r²SCAN run on AlSr₃O₄F (I4/mcm), (101)-oriented surface, outermost layer a half-occupied layer of O₂F, subsurface Sr, O, SrAl, O, Sr, O₂F and Sr finished: outward relaxation of surface O atoms relative to the slab center = -0.45 angstrom, outward relaxation of surface F atoms relative to the slab center = -0.14 angstrom
r²SCAN run on CuHPO4 (R-3), (11-20) surface, ending in O over PO, O and H finished: outward relaxation of surface O atoms relative to the slab center = 0.35 angstrom
r²SCAN run on LaCF (C2/m), (010)-oriented surface, outermost layer LaCF, subsurface LaCF finished: outward relaxation of surface La atoms relative to the slab center = -0.26 angstrom, outward relaxation of surface C atoms relative to the slab center = 0.01 angstrom, outward relaxation of surface F atoms relative to the slab center = -0.01 angstrom
r2SCAN+rVV10 run on KLi₂O₃H₃ (P2₁/m), (10-1)-oriented surface, outermost layer H, subsurface KH finished: outward relaxation of surface H atoms relative to the slab center = 0.18 angstrom
r2SCAN+U run on WNbBa₂O₆ (Fm-3m), (110)-oriented surface, outermost layer a half-occupied layer of O, subsurface Ba₂NbWO₂ finished: outward relaxation of surface O atoms relative to the slab center = -0.26 angstrom
r2SCAN+rVV10 run on BiSb7Te12 (C2/m), (001) surface, ending in 8 Te over BiSb7 finished: outward relaxation of surface Te atoms relative to the slab center = -0.01 angstrom
r²SCAN run on CsCl-type PdSc, (110)-oriented surface, outermost layer PdSc, subsurface PdSc finished: outward relaxation of surface Pd atoms relative to the slab center = -0.23 angstrom, outward relaxation of surface Sc atoms relative to the slab center = 0.02 angstrom
r2SCAN+U run on Y2Mn2O7 (Fd-3m), (211) surface, ending in half a plane of YMn over 2 O finished: outward relaxation of surface Y atoms relative to the slab center = -0.34 angstrom, outward relaxation of surface Mn atoms relative to the slab center = -0.70 angstrom